First-principles data

Rh3Sn4(10-11) surface (space group R-3m, rhombohedral), film thickness 3.5 Å / HSE06 / calculated bandgap: 0.0 eV
tetragonal rutile vanadium(IV) oxide, Mo substitutional on vanadium (Mo(V)), 1-in-8 replacement / optB88-vdW (remark: doubtful: it includes the strain energy of another functional's geometry) / energy of substitution: 1.7 eV
Sn4GeTe5 (space group I4), (100) surface, 4.9 Å film / HSE12 (remark: doubtful: the k-mesh, or the interpolation on it, may be too coarse) / calculated minimum direct energy gap: 1.105 eV
SrIr2GaSn (space group Cmme, orthorhombic), Sb substitutional on Sn (SbSn), 1-in-6 replacement / N12 / density of electronic states g(E) within roughly 0.4 eV on either side of the Fermi level: 0.455 states/eV per atom
Mo3Al2C (space group P4132), Ag substituting for Mo, 1 in 12 / OFR2 / density of electronic states g(E) within roughly 0.4 eV on either side of the Fermi level: 0.599 states/eV per atom
PbGe2Br6 (space group R-3m, rhombohedral) / HSE06 / calculated largest energy gap near the Fermi level: 2.862 eV / calculated gap between the highest occupied and lowest unoccupied levels: 2.862 eV
SrZn2 (space group P6/mmm, hexagonal), Ga substitutional on Zn (GaZn), 1-in-24 replacement / HSE06 / density of electronic states g(E) within roughly 0.4 eV on either side of the Fermi level: 0.595 states/eV per atom
Ta2NbMo5 (space group I4/mmm, tetragonal) / HSEsol / density of electronic states g(E) within roughly 0.4 eV on either side of the Fermi level: 0.448 states/eV per atom
ordered Ge1.5Si1.5N4 (space group P3, trigonal), neutral Ge monovacancy (VGe) (site 1 of 2), supercell size: 28 atoms / r2SCAN (remark: doubtful) / maximum spin magnetic moment on a single atom: 0.685 Bohr magnetons
ZrAlMoN3(1 1 0) surface (space group I4mm, tetragonal), film thickness 6.5 Å / PET-OMAD-S (machine-learned potential) / surface energy σ: 1.3 J/m2
NiCu5Al2 (space group Fddd, orthorhombic) / r2SCAN / density of electronic states g(E) within roughly 0.4 eV on either side of the Fermi level: 0.359 states/eV per atom
Sc3AsS2 (space group P-3m1, trigonal), P substitutional on As (PAs), 1-in-4 replacement / r2SCAN+SOC / density of electronic states g(E) within roughly 0.4 eV on either side of the Fermi level: 0.437 states/eV per atom
YbRu2Si2, (100) film, about 8 Å thick, with Au for the outermost Ru / LDA / WF: 4.6 eV
Sc4PtCu2Ga (space group R-3m) / HSE06 (remark: doubtful: it includes the strain energy of another functional's geometry) / formation energy per atom: -0.7 eV atom⁻¹
Y2BiO2 (space group I4/mmm), Hf substituting for Y, 1 in 10 / AM05 / density of electronic states g(E) within roughly 0.4 eV on either side of the Fermi level: 0.130 states/eV per atom
NaAlSe2(1 0 0) surface (space group I4/mcm, tetragonal), film thickness 3.8 Å / PBEsol / E_vac − E_CBM: 3.1 eV
Ba2LaTaO6 (space group C2/m, monoclinic) / MACE-MPA-0+D3(BJ) (machine-learned potential) / modulus of rigidity (Hill average): 45.24 GPa / polycrystalline Young's modulus (Hill): 121.4 GPa / Poisson's ratio (Hill): 0.342 / polycrystalline P-wave velocity: 5.177 km/s / transverse wave speed cT in a polycrystalline solid: 2.537 km/s / Debye temperature from elastic wave velocities: 334.5 K
ZnIrF6 (space group R-3, rhombohedral), Nb substitutional on Ir (NbIr), 1-in-4 replacement / r2SCAN / total magnetic moment per cell: 2 Bohr magnetons / maximum spin magnetic moment on a single atom: 0.401 Bohr magnetons
WTiO4(0 0 1) surface (space group P21, monoclinic), film thickness 10.1 Å / r2SCAN+rVV10 / surface energy σ: 1.9 J/m2
ordered Ba1.5Ca0.5LaN2 (space group Pm, monoclinic) / rev-vdW-DF2 / average volume per atom: 26 Å^3/atom
Rb2NaHoF6 (space group I4/m, tetragonal) / r2SCAN / maximum spin magnetic moment on a single atom: 3.915 Bohr magnetons
TiTa (space group Cmmm), (100) surface, 9.3 Å film / HISS / WF: 4.9 eV
ordered Hf0.25Zr0.25Ti0.5Se2, isolated sheet / r2SCAN / ionization energy: 5.7 eV
Hf3Co2Zn3 (space group P31m, trigonal) / optB88-vdW / density of electronic states g(E) within roughly 0.4 eV on either side of the Fermi level: 0.665 states/eV per atom
gamma-indium(II) selenide (space group R3m, rhombohedral), isolated sheet, 1 layer thick / r2SCAN+D4 / formation energy per atom: -0.6 eV atom⁻¹
Ba2ZnAl2 (space group Immm) / EV93 / density of electronic states g(E) within roughly 0.2 eV on either side of the Fermi level: 0.845 states/eV per atom
Y6RhZn (space group C2/m, monoclinic), Ga substitutional on Zn (GaZn), 1-in-4 replacement / vdW-DF-C09 (remark: doubtful: it includes the strain energy of another functional's geometry) / energy of substitution: -0.5 eV
IrRh2CoAl4 (space group R-3m), (11-20) surface, 10.4 Å film / SevenNet-0 (machine-learned potential) / surface energy σ: 1.9 J/m2
kesterite-type copper zinc tin selenide, Pd substitutional on Sn (PdSn), 1-in-4 replacement / OFR2 / calculated gap between the highest occupied and lowest unoccupied levels: 0.000 eV
MgNiO2 (space group Pmmm, orthorhombic) / r2SCAN / a-axis length: 2.954 Å / b: 2.956 Å / unit-cell parameter c: 4.171 Å
mercury oxide (space group P3221, trigonal), Co substitutional on Hg (CoHg), Co doping level: 8.33% / HSE06 (remark: doubtful) / calculated largest energy gap near the Fermi level: 1.492 eV [experiment: undoped HgO (Pnma): band gap 2.2 eV]
Ca2HfIr3(10-10) surface (space group P63/mmc, hexagonal), film thickness 9.8 Å / r2SCAN / mean nearest-neighbour (NN) spacing: 2.730 Å / slab thickness between the outermost nuclei: 8.588 Å / smallest interatomic separation: 2.558 Å